DFT results

potassium permanganate(210) surface (Pnma, No. 62), outermost layer O, subsurface O and KMnO2 | DFT-r2SCAN | outward displacement of the outermost O atoms relative to the slab centre 0.25 Å
LaRh3Si2(11-21) surface (P6/mmm, No. 191), outermost layer half a plane of Rh, subsurface LaRh2Si2 | DFT-r2SCAN | outward displacement of the outermost Rh atoms relative to the slab centre -0.44 Å
LaAgO2(10-11) surface (P63/mmc, No. 194), outermost layer half a plane of La, subsurface O | DFT-r2SCAN | outward displacement of the outermost La atoms relative to the slab centre -0.22 Å
Chevrel phase CdMo6S8(10-11) surface, outermost layer half a plane of Cd, subsurface S | DFT-r2SCAN | outward displacement of the outermost Cd atoms relative to the slab centre -1.64 Å
SrGaGe(10-14) surface (P63/mmc, No. 194), outermost layer GaGe, subsurface GaGe and 4 Sr | DFT-r2SCAN | outward displacement of the outermost Ge atoms relative to the slab centre -0.18 Å | outward displacement of the outermost Ga atoms relative to the slab centre -0.29 Å
Cs2H2SiP4O14(001) surface (P-1, No. 2), outermost layer Cs, subsurface O and O | DFT-r2SCAN | outward displacement of the outermost Cs atoms relative to the slab centre -0.42 Å
ZnScRhO4(001) surface (Imma, No. 74), outermost layer half a plane of Rh2O4, subsurface Zn | DFT-r2SCAN | outward displacement of the outermost Rh atoms relative to the slab centre -0.12 Å
wurtzite-stannite CZTS(010) surface, outermost layer 2 S, subsurface 2 Cu | DFT-r2SCAN | outward displacement of the outermost S atoms relative to the slab centre 0.06 Å
CaGa4 (I4/mmm), (001) surface, ending in half a plane of Ca over Ga | DFT-r2SCAN | outward displacement of the outermost Ca atoms relative to the slab centre -0.31 Å
HfTiAs2 (P63mc), (10-10) surface, ending in As (out of HfTiAs) over HfTi (out of HfTiAs) and 2 As | DFT-r2SCAN | outward displacement of the outermost As atoms relative to the slab centre -0.13 Å
Fe3Ir (Fm-3m), (110) surface, ending in Fe3Ir over Fe3Ir | DFT-r2SCAN | outward displacement of the outermost Fe atoms relative to the slab centre 0.02 Å | outward displacement of the outermost Ir atoms relative to the slab centre -0.09 Å
Mn2HfWO8(010) surface (Cmmm, No. 65), outermost layer 2 O, subsurface Mn2HfWO4 | r2SCAN+U | outward displacement of the outermost O atoms relative to the slab centre -0.03 Å
La2MoO6(112) surface (I41/acd, No. 142), outermost layer O, subsurface 2 La | DFT-r2SCAN | outward displacement of the outermost O atoms relative to the slab centre 0.10 Å
Nd3MnAlS7(11-20) surface (P63, No. 173), outermost layer Nd, subsurface NdS2 | DFT-r2SCAN | outward displacement of the outermost Nd atoms relative to the slab centre -0.43 Å
SnP2N4(010) surface (Cmm2, No. 35), outermost layer half a plane of SnN2, subsurface 2 P | DFT-r2SCAN | outward displacement of the outermost Sn atoms relative to the slab centre 0.08 Å
Ga2AlSb3(100) surface (I-4m2, No. 119), outermost layer Ga2AlSb3, subsurface Ga2AlSb3 | r2SCAN+rVV10 | outward displacement of the outermost Ga atoms relative to the slab centre -0.51 Å | outward displacement of the outermost Al atoms relative to the slab centre -0.49 Å | outward displacement of the outermost Sb atoms relative to the slab centre 0.27 Å
II-Ni4Nb2O9(100) surface, outermost layer Ni2O2, subsurface O | r2SCAN+U | outward displacement of the outermost Ni atoms relative to the slab centre -0.20 Å
UH12C8O6 (P-1), (111) surface, ending in O (out of CO) over H, C, O, H, HCO, C (out of CO) and H | r2SCAN+rVV10 | outward displacement of the outermost O atoms relative to the slab centre 0.08 Å
Y4TiO4Se4(010) surface (C2/m, No. 12), outermost layer Se (out of Y4TiO4Se4), subsurface Y4TiO4Se3 (out of Y4TiO4Se4) and Y4TiO4Se4 | DFT-r2SCAN | outward displacement of the outermost Se atoms relative to the slab centre -0.15 Å
La3TiSb5 (P63/mcm), (10-10) surface, ending in La over Sb | r2SCAN+rVV10 | outward displacement of the outermost La atoms relative to the slab centre -0.24 Å
K2NdP2S7(10-3) surface (P21/c, No. 14), outermost layer half a plane of S, subsurface half a plane of K4S8, half a plane of S and P | r2SCAN+rVV10 | outward displacement of the outermost S atoms relative to the slab centre 0.11 Å
Ni5O8(110) surface (C2/m, No. 12), outermost layer O, subsurface O and Ni | r2SCAN+U | outward displacement of the outermost O atoms relative to the slab centre 0.15 Å
scandium(III) telluride(001) surface (Immm, No. 71), outermost layer half a plane of Te, subsurface Sc | r2SCAN+rVV10 | outward displacement of the outermost Te atoms relative to the slab centre -0.12 Å
BiInS3(001) surface (P21/m, No. 11), outermost layer S, subsurface Bi | r2SCAN+rVV10 | outward displacement of the outermost S atoms relative to the slab centre -0.34 Å
Ca3Pt7Al2(10-11) surface (R-3m, No. 166), outermost layer half a plane of Ca, subsurface Pt | DFT-r2SCAN | outward displacement of the outermost Ca atoms relative to the slab centre -0.21 Å
Sc2Ti2N3 (C2/m), (31-1) surface, ending in Ti over Sc2N3 | DFT-r2SCAN | outward displacement of the outermost Ti atoms relative to the slab centre -0.16 Å
ScCo2Si2(103) surface (I4/mmm, No. 139), outermost layer Co, subsurface Si | DFT-r2SCAN | outward displacement of the outermost Co atoms relative to the slab centre -0.19 Å
AgNi(SO4)2(10-2) surface (P-1, No. 2), outermost layer O, subsurface O | DFT-r2SCAN | outward displacement of the outermost O atoms relative to the slab centre -0.06 Å
inverse Heusler Fe2CoGa(100) surface, outermost layer half a plane of FeGa, subsurface FeCo | DFT-r2SCAN | outward displacement of the outermost Fe atoms relative to the slab centre -0.16 Å | outward displacement of the outermost Ga atoms relative to the slab centre -0.14 Å
Sb2Se3 (C2/m), (20-1) surface, ending in Se over Sb | r2SCAN+rVV10 | outward displacement of the outermost Se atoms relative to the slab centre -0.10 Å
HfTi3O8 (P-1), (10-2) surface, ending in HfTiO6 over 2 Ti | DFT-r2SCAN | outward displacement of the outermost Ti atoms relative to the slab centre -0.20 Å | outward displacement of the outermost Hf atoms relative to the slab centre -0.11 Å
Ba(BF4)3 (P63/m), (11-20) surface, ending in F over 2 F, half a plane of B, F, 2 F, BF2 and BF | DFT-r2SCAN (remark: The work function lies outside the usual range, so it may be wrong) | outward displacement of the outermost F atoms relative to the slab centre -1.20 Å